First-principles data

In the lab, CaMg(CO3)2 (R-3) shows a density of 2.8 g/cm³ (dolomite, specific gravity).
Q: What does r²SCAN give for dolomite (calcium magnesium dicarbonate)?
A: The density is 2.88 g/cm³, the energy above competing phases is -6 meV/atom and the cohesive energy is 5.93 eV/atom.

Task: estimate the r²SCAN result for NiIr2 (#71).
Answer: density 18.81 g/cm³, energy above competing phases 7 meV/atom, cohesive energy 6.31 eV/atom and states at Fermi level 1.02 per eV per atom

Q: What does r²SCAN give for K3Pt4Cd4 (#217)?
A: The density is 7.86 g/cm³, the energy above competing phases is 25 meV/atom, the cohesive energy is 2.99 eV/atom and the states at Fermi level is 0.36 per eV per atom.

Experiment gives CoGe (Ni3Sn4 type, C2/m) a density of 8.24 g/cm³ (pycnometric).
Task: estimate the r²SCAN result for B20 cobalt monogermanide.
Answer: density 9.05 g/cm³, energy above competing phases 84 meV/atom, cohesive energy 4.32 eV/atom and states at Fermi level 0.25 per eV per atom

Q: What does r²SCAN give for Zn5SeS4 (I-4)?
A: The density is 4.40 g/cm³, the energy above competing phases is 4 meV/atom and the cohesive energy is 3.12 eV/atom.

Measurements on Sr4In2N (I41/amd) find a density of 4.69 g/cm³ (tetragonal, calculated from X-ray cell).
Q: What does r²SCAN give for Sr4In2N (#141)?
A: The density is 4.69 g/cm³, the energy above competing phases is -24 meV/atom, the cohesive energy is 3.04 eV/atom and the states at Fermi level is 0.42 per eV per atom.

Experiment gives BiRhSe (P213) a density of 10.47 g/cm³ (pyrite type, 298 K, ordered, X-ray density).
Q: What does r2SCAN+rVV10 give for BiRhSe (#198)?
A: The density is 10.32 g/cm³, the energy above competing phases is -110 meV/atom and the cohesive energy is 4.19 eV/atom.

Q: What does r2SCAN+rVV10 give for Ba3Bi2NbO9 (#12)?
A: The density is 7.42 g/cm³, the energy above competing phases is 10 meV/atom and the cohesive energy is 5.48 eV/atom.

Q: What does r2SCAN+rVV10 give for CuIn3Se5 (#1)?
A: The density is 5.55 g/cm³, the energy above competing phases is 4 meV/atom and the cohesive energy is 3.45 eV/atom.

Q: What does r2SCAN+rVV10 give for beta-BaZn2As2 (I4/mmm)?
A: The density is 6.13 g/cm³, the energy above competing phases is 27 meV/atom, the cohesive energy is 3.16 eV/atom and the states at Fermi level is 0.01 per eV per atom.

Task: estimate the r²SCAN result for ScMnGe (#189).
Answer: density 5.53 g/cm³, energy above competing phases -48 meV/atom, cohesive energy 4.39 eV/atom and states at Fermi level 0.61 per eV per atom

Task: estimate the r²SCAN result for In5Bi3 (#140).
Answer: density 8.63 g/cm³, energy above competing phases 100 meV/atom, cohesive energy 2.32 eV/atom and states at Fermi level 0.49 per eV per atom

Task: estimate the r²SCAN result for Zr3NbC (#12).
Answer: density 6.77 g/cm³, energy above competing phases 109 meV/atom, cohesive energy 6.56 eV/atom and states at Fermi level 0.58 per eV per atom

Task: estimate the r²SCAN result for ZnCrO4 (Cmcm).
Answer: density 4.21 g/cm³, energy above competing phases -44 meV/atom and cohesive energy 4.49 eV/atom

As measured, CaFe2O4 (Pnma) has a density of 4.68 g/cm³.
Task: estimate the r²SCAN result for monocalcium ferrite (#62).
Answer: density 4.84 g/cm³, energy above competing phases 19 meV/atom and cohesive energy 5.39 eV/atom

Q: What does r²SCAN give for Sc3As2Se (Immm)?
A: The density is 4.92 g/cm³, the energy above competing phases is -3 meV/atom and the states at Fermi level is 0.30 per eV per atom.

Task: estimate the r²SCAN result for MoNi8 (#139).
Answer: density 9.55 g/cm³, energy above competing phases 28 meV/atom, cohesive energy 4.76 eV/atom and states at Fermi level 1.06 per eV per atom

In the lab, Ag2ZnSiS4 (Pc) shows a density of 4.366 g/cm³ (monoclinic, calculated from X-ray cell).
Task: estimate the r²SCAN result for wurtz-kesterite Ag2ZnSiS4.
Answer: density 4.36 g/cm³, energy above competing phases -16 meV/atom and cohesive energy 3.56 eV/atom

In experiments on Ga (C2/c), the density is 6.22 g/cm³ (beta, metastable form, at its melting point). In experiments on Ga (orthorhombic, Cmce), the cohesive energy is 2.81 eV per atom.
Q: What does r²SCAN give for β-elemental gallium?
A: The density is 6.38 g/cm³, the energy above competing phases is 81 meV/atom, the cohesive energy is 2.76 eV/atom and the states at Fermi level is 0.31 per eV per atom.

Task: estimate the r2SCAN+rVV10 result for KInSe2 (#43).
Answer: density 4.13 g/cm³ and cohesive energy 3.31 eV/atom

Q: What does r²SCAN give for Pd13Zn3 (#38)?
A: The density is 11.21 g/cm³, the energy above competing phases is 15 meV/atom, the cohesive energy is 3.87 eV/atom and the states at Fermi level is 0.94 per eV per atom.

Task: estimate the r2SCAN+rVV10 result for Sr2GeTe2S2 (#11).
Answer: density 4.69 g/cm³, energy above competing phases 17 meV/atom and cohesive energy 4.16 eV/atom

Q: What does r²SCAN give for ThCoSn (#189)?
A: The density is 10.80 g/cm³, the energy above competing phases is -3 meV/atom, the cohesive energy is 5.08 eV/atom and the states at Fermi level is 0.27 per eV per atom.

Q: What does r²SCAN give for Ni7GaAs2 (#139)?
A: The density is 8.50 g/cm³, the energy above competing phases is 23 meV/atom, the cohesive energy is 4.37 eV/atom and the states at Fermi level is 0.35 per eV per atom.